First-principles data

amorphous Ga-Zn oxide (Ga:Zn = 1:5), O atom (bonded to 1 Ga and 3 Zn; 3.84 Å from the defect) at interstitial H (charge -1; as a hydroxyl; nearest metals Zn at 2.4 Å, Zn at 2.4 Å, Zn at 2.4 Å, Ga at 2.9 Å and Zn at 2.9 Å) by HSE06 on r2SCAN geometries (remark: such values missed their lab check; a learned potential made the glass; metals trap two of the electrons, and in HSE06 such forms are almost never as stable as charge +1; the sign means little, as η is near 1) => quadrupole coupling C_Q of ¹⁷O -1.92 MHz
zinc-blende GaAs [F-43m], vacancy of Ga next to interstitial H, charge 0, spin 1, about Cs symmetry, nucleus: As with 3 Ga at 2.44 to 2.47 Å, 3.68 Å from the atom with the most spin by DD-PBE0 on HSE06 geometries (remark: the ground state is unsure; the isotropic part lacks core polarization) => isotropic ⁷⁵As hyperfine coupling a 161 MHz, axial ⁷⁵As hyperfine coupling b (A∥ = a + 2b) 29.8 MHz
amorphous InGaZnO4 quenched at 3 K/ps, random atom, defect-free by r2SCAN ΔSCF (remark: not checked against measurements; a learned potential made the glass) => core-level In 3d binding-energy shift (relative to its element's mean in the defect-free film, mean over 14 sites) -0.09 eV, core-level In 3d binding-energy shift (relative to its element's mean in the defect-free film, lowest of 14 sites) -0.62 eV, core-level In 3d binding-energy shift (relative to its element's mean in the defect-free film, highest of 14 sites) 0.37 eV, scatter (1σ) of the core-level In 3d binding-energy shift (over 14 sites) 0.27 eV, core-level In 3d binding-energy shift (relative to its element's mean in the defect-free film, mean over the 7 sites where it's bonded to 5 O) 0.02 eV, core-level In 3d binding-energy shift (relative to its element's mean in the defect-free film, mean over the 7 sites where it's bonded to 6 O) -0.20 eV
reaction step Ta(NH3)I4(ad) → Ta(NH2)(HI)I3(ad) over ε-TaN(10-11) with nitrogen termination by RPBE//rev-vdW-DF2 (remark: only an estimate, as no saddle converged) => activation barrier from the adsorbed reactant 1.96 eV
amorphous phase of In-Ga-Zn-O with 2:1:1 cation stoichiometry, O atom (bonded to 3 In and 1 Zn; 3.13 Å from the defect) at interstitial H (charge -1; as a hydroxyl; nearest metals Ga at 2.4 Å, Zn at 2.5 Å, In at 2.6 Å, Zn at 2.7 Å and Ga at 3.1 Å) by r²SCAN (remark: not checked against measurements; a learned potential made the glass; metals trap two of the electrons, and in HSE06 such forms are almost never as stable as charge +1; includes a lasting rearrangement of the glass; without the cell's charged background, about 0.2 eV higher per unit of positive charge; with the core hole its sign may differ) => initial-state O 1s binding-energy shift (relative to its element's mean in the defect-free film) 0.50 eV, initial-state O 1s binding-energy shift (relative to the same atom without the defect) -0.01 eV
(010)-oriented 180° domain boundary in polar orthorhombic Zr0.986Si0.014O2, space group Pca2_1, tetragonal component conserved, polar layers matched across the boundary, one sample of random alloy disorder on 216 sites by PBEsol on r2SCAN+rVV10 geometries (remark: not checked against measurements; a lower form on the path isn't counted) => wall energy 227 mJ/m²
diamond-cubic germanium, H_i-B_Ge, most favourable atomic arrangement for each defect charge by DD-r2SCAN => relaxation volume (charge 0) -9.8 Å³, slope of the formation energy with tensile biaxial strain in the (001) plane (charge 0) 59 meV/%, slope of the formation energy with tensile strain under uniaxial stress along [110] (charge 0, minimum over orientations) 10 meV/%, slope of the formation energy with tensile strain under uniaxial stress along [110] (charge 0, maximum over orientations) 47 meV/%
gaseous Rh(NH2)2, name: diamidorhodium by ωB97M-V//ωB97X-D3(BJ) (remark: not checked against measurements) => vertical electron affinity 1.01 eV
splitting of surface-bound HCl into adsorbed chlorine and hydrogen atoms on Co/Si-terminated CoSi(100) by rev-vdW-DF2 (remark: this method missed its lab check) => activation barrier from the adsorbed reactant 0.09 eV, energy of the transition state relative to the gas-phase reactant -0.37 eV
*SiH3N(C(CH3)(NCH3))(CH3) → *SiH2N(C(CH3)(NCH3))(CH3) + *H on NiSi(111) (Ni/Si-term.) by harmonic transition-state theory on optB88-vdW//rev-vdW-DF2 (remark: the same calculation in rev-vdW-DF2 missed its lab check on barriers; the barrier may be too low, as DFT didn't follow the whole path; it probably has a faster way to split) => log10 of the forward rate constant in s⁻¹ (200 °C) 12.3, log10 of the forward rate constant in s⁻¹ (300 °C) 12.5, log10 of the forward rate constant in s⁻¹ (400 °C) 12.6, log10 of the backward rate constant in s⁻¹ (300 °C, per site at unit coverages) 5.4, log10 of the reaction probability per collision from the gas (300 °C) 0.0
wurtzite AlN carrying Mg on the cation sublattice at 2.08% site occupancy and O on the anion sublattice at 2.08% site occupancy, fully relaxed, single Al47MgN47O SQS, single domain by r2SCAN+rVV10 (remark: this method missed its lab check) => piezoelectric constant d33 5.3 pm/V, piezoelectric constant d31 -2.2 pm/V, piezoelectric constant d15 -2.7 pm/V, piezoelectric constant d33,f of a clamped film (along c) 4.09 pm/V
gaseous Al2Cl6, name: aluminium trichloride dimer by ωB97M-V without VV10//ωB97X-D3(BJ) => dipole moment 0.01 D
gas-phase proton-transfer reaction SiHCl3 + HI → SiCl3I + H2 by PW6B95-D3(BJ)//ωB97X-D3(BJ) => reaction enthalpy at 298 K -58.4 kJ/mol
Sc-doped, O-deficient tetragonal HfO2 (P42/nmc) with Sc on 6.25% of cation sites and compensating vacancies on 1.56% of O sites, in-plane cell vectors of the polar phase's (001) plane scaled by -1% biaxial strain, own orientation of lowest energy, one special quasi-random Hf30Sc2O63 cell by r2SCAN+rVV10 => density 10.291 g/cm³, effective polar phonon frequency 178 cm-1
a-SiO2 slab with 4.1 surface OH per nm², reaction O-H* + Ru(dmpd)2 → O-Ru(dmpd)* + Hdmpd (Ru(dmpd)2 = bis(2,4-dimethylpentadienyl)ruthenium), 1.45 nm² periodic slab, gas held at 10 Pa by transition-state theory on optB88-vdW//r2SCAN+rVV10 (remark: r2SCAN+rVV10 missed its lab check on sticking probabilities; a higher saddle may lie on the way; a lower path may exist; one patch of a glass that a learned potential made; the saddle may be that of another motion; the slab has a lower form) => Arrhenius activation energy of the reaction from the adsorbed state (250 °C) 1.23 eV, log10 of the rate constant of the reaction from the adsorbed state in s⁻¹ (250 °C) 0.7, log10 of the reverse rate constant in s⁻¹ (250 °C) 5.4, log10 of the reaction probability per collision (250 °C) -4.6
gas-phase dissociation Zr(vinyl)4 → Zr(vinyl)3 + C2H3 by ωB97M-V//ωB97X-D3(BJ) (remark: not checked against measurements) => bond dissociation energy at 0 K 3.24 eV
stepped Si(001)-(2×1) with rebonded SB steps, H-terminated except at the reaction site, reaction SiH3CH3(g) → SiH3* + CH3* (dissociative adsorption) at two neighbouring rebonded atoms at a step's foot (bare Si and bare Si), surface cell area 4.73 nm² by r2SCAN+rVV10 => zero-point correction to the activation barrier (from the adsorbed state) -0.03 eV, zero-point correction to the transition-state energy (relative to the separated reactants) -0.02 eV, zero-point correction to the adsorption energy before reaction 0.01 eV, zero-point correction to the reaction energy (from the separated reactants to the product) 0.03 eV
the gas-phase dissociative ionization e⁻ + SbI3 → SbI2 + I⁺ + 2 e⁻ by r2SCAN-D4//ωB97X-D3(BJ) (remark: not checked against measurements) => thermochemical threshold energy at 0 K 12.41 eV
gaseous AlCl2 by ωB97M-V//ωB97X-D3(BJ) => ground-state spin multiplicity 2
reactant complex of the gas-phase oxidative addition RhCp(CO) + CH3CH2I → Rh(C2H5)CpI(CO), singlet spin state by ωB97X-D3(BJ) => entropy at 298 K and 1 bar relative to the separated reactants -172.2 J/(mol K), total Hirshfeld charge on the first reactant's atoms -0.18 e
COOH* dissociation into CO* and OH* on the Al/Rh-terminated RhAl(110) surface by r2SCAN+rVV10//rev-vdW-DF2 (remark: not checked against measurements) => reaction energy (each species adsorbed separately) -0.94 eV
amorphous phase of In-Ga-Zn-O with 1:3:6 cation stoichiometry, Zn atom (bonded to 4 O at 1.92 to 2.04 Å), non-defective cell, melt-quench realization 1 by r²SCAN (remark: such values missed their lab check; a learned potential made the glass) => quadrupole coupling C_Q of ⁶⁷Zn 21.8 MHz, field-gradient asymmetry η 0.76
the reaction Si2Cl6* → 2 SiCl3* on Si-terminated TaSi2(10-12) by RPBE//rev-vdW-DF2 (remark: not checked against measurements) => reaction energy (each species adsorbed separately) -0.76 eV
bare WC(0001), ending in W, bis(ethylcyclopentadienyl)ruthenium adsorbed on a full inhibitor layer of aniline (bound by aniline → C6H6N* + ½ H2; 3.4 per nm²), less one molecule per cell,, 0.88 nm² surface unit cell by transition-state theory on rev-vdW-DF2//r2SCAN+rVV10 (remark: not checked against measurements; crowded by its periodic images; with estimated vibrations) => Arrhenius activation energy of molecular desorption (250 °C) 1.10 eV, log10 of the rate constant of molecular desorption in s⁻¹ (150 °C) 5.1, log10 of the rate constant of molecular desorption in s⁻¹ (250 °C) 7.7, log10 of the rate constant of molecular desorption in s⁻¹ (350 °C) 9.3